DFT results

trigonal Ca3Ga3Ge2TaO14 (space group No. 150); r2SCAN meta-GGA; activation energy for hole hopping 0.55 eV